Calculated properties

r2SCAN gives Y2NiRh (#38) a nearest neighbours (Ni–Rh) of 2.58 Å, a nearest neighbours (Y–Ni) of 2.88 Å and a nearest neighbours (Y–Rh) of 2.88 Å. HSE06 predicts that PuBr2 (#186) has a calculated gap of one spin of 5.05 eV. r²SCAN+rVV10 predicts that GeNb4Te4 (#55) has a mean Bader charge (Ge) of -1.09 e, a mean Bader charge (Nb) of 0.99 e and a mean Bader charge (Te) of -0.72 e. r2SCAN predicts that Sr3Pd4Zn4 (#71) has a resistivity times mean free path along worst axis of 25.4 ×10⁻¹⁶ Ω m². r2SCAN gives ScZrAl (#129) a shear modulus of 48.4 GPa, a Young's modulus of 122 GPa, a Poisson ratio of 0.26, a density of 4.30 g/cm³, a hydrostatic bulk modulus of 85.1 GPa and a universal anisotropy index of 1.1. r²SCAN+rVV10 gives Ra4SbBr4 (#12) a calculated band gap of 0.00 eV. r2SCAN gives Li6IrO6 (#148) an electron density of states mass of 10 m_e, an effective density of conduction states at 300 K of 8.2e+20 per cm³, a distance to the next conduction band of its spin of 0.02 eV, a hole mass of 4.2 m_e, a hole density of states mass of 8.9 m_e and an effective density of valence states at 300 K of 6.6e+20 per cm³. r²SCAN+rVV10 predicts that CsAg3TiSe4 (#215) has an electron density of states mass of 0.46 m_e, an effective density of conduction states at 300 K of 7.9e+18 per cm³, a distance to the next conduction band of 0.33 eV, a hole mass of 0.82 m_e, a hole density of states mass of 2.1 m_e and an effective density of valence states at 300 K of 7.6e+19 per cm³.